DFT results

Al₃O₃N in non-crystalline form, reaction Al-O + H2O → Al-OH + H-O of one molecule with one Al-O bond, at one 1.72 Å bond picked as typical, with the attacked Al bonded to 3 O and 1 N, and the leaving O to 3 Al at angles of 109° and 144° to the bond, at the transition state
functional: r2SCAN+rVV10
remark: a learned potential made the glass; other bonds change too; the attacked bond doesn't fully break
attacked-Al Bader charge: 2.48 e
Bader charge on the leaving O atom: -1.61 e
net Bader charge on the reacting molecule's O: -1.43 e
partial charge (Bader) on the transferred H: 0.64 e

amorphous SiO₂ surface at a coverage of 4.1 F atoms per nm², C atom (in CH3; bonded to 3 H, and to Si of the surface) of reacted AlMe2Cl (split into CH3AlCl (on O) and CH3 (on Si)), coverage 0.69 per nm²
functional: r2SCAN+rVV10
remark: one small patch, and a learned potential made the glass; the surface is metastable, as it has a lower form; other products may be lower
bonded C–H distance: 1.09 Å
r(C_ads–Si_surf): 1.82 Å
height above the topmost non-hydrogen atom of the adsorbate-free surface: 0.3 Å

rock-salt magnesium oxide, nickel-for-magnesium substitution (NiMg), neutral, 2 unpaired electrons
functional: PBEsol (partly with r2SCAN force constants) + T-matrix and Boltzmann transport
remark: the same calculation in r2SCAN missed its lab check; leaves out scattering by the defect's spin or reorientation
critical defect density n_c for a 10% loss of lattice thermal conductivity (LTC) at 300 K: 5.3e+19 cm⁻³

S substituting for Al at the Σ7 (321)[-111] symmetric tilt grain boundary in CsCl-type NiAl, 1.09 solute atoms per nm²
functional: DFT (r2SCAN)
smallest distance between an sulfur atom and any nickel atom: 2.26 Å
smallest distance between an sulfur atom and any aluminum atom: 2.57 Å
change in grain boundary normal expansion with respect to the clean boundary: 0.02 Å

silver (Ag) (space group Fm-3m), substitutional In-Pt pair (both on Ag sites), 108-site supercell
functional: DFT (r2SCAN)
remark: not checked against measurements; only an order of magnitude, with no vibrational entropy
log₁₀ K_pair at 100 °C (dilute-limit equilibrium ratio of pair concentration to the product of isolated-solute concentrations, all per host atom): 2.8
log₁₀ K_pair at 400 °C (dilute-limit equilibrium ratio of pair concentration to the product of isolated-solute concentrations, all per host atom): 2.0

OH-terminated m-HfO₂(-111) (terminal OH: 2.3 nm⁻², bridging OH: 2.3 nm⁻²), Hf atom (in C12H27HfO3; bonded to 3 O, and to 2 O of the surface) of the adsorbed product of the step O-H* + Hf(OtBu)4 → O-Hf(OtBu)3* + tBuOH, coverage 0.76 per nm²
functional: HSE06 ΔSCF on r2SCAN+rVV10 geometries
remark: not checked against measurements; the product may have lower forms; less sure for a transition metal in a compound
core-level Hf 4f7/2 binding-energy shift (relative to Hf bonded to 4 O in gaseous Hf(OtBu)4): 0.29 eV

titanium nitride (TiN) (space group Fm-3m), under a constant hydrostatic pressure of 8 GPa, in tension along [100], other stresses relaxed, stress and strain counted from the hydrostatic state
functional: DFT (r2SCAN)
enthalpy per atom at 1% tensile strain relative to zero strain: 1.9 meV per atom
enthalpy per atom at 2.5% tensile strain relative to zero strain: 10.9 meV per atom
enthalpy per atom at 5% tensile strain relative to zero strain: 39.0 meV per atom
enthalpy per atom at 7.5% tensile strain relative to zero strain: 79.6 meV per atom

amorphous InGaZnO4, H atom (neighbours Ga at 1.62 Å (which has 3 O), In at 2.21 Å (5 O); nearest O at 2.58 and 2.96 Å) at an O vacancy holding two H (charge +2; as one H on metal and a hydroxyl; the missing O was bonded to 2 In and 1 Ga; nearest metals Ga at 1.8 Å, In at 2.1 Å, In at 3.0 Å, Ga at 3.7 Å and Ga at 3.7 Å)
functional: LAK on r2SCAN geometries
remark: such values missed their lab check, which had only other elements; a learned potential made the glass
²H quadrupole coupling C_Q (eQV_zz/h): 0.062 MHz
EFG asymmetry parameter η: 0.34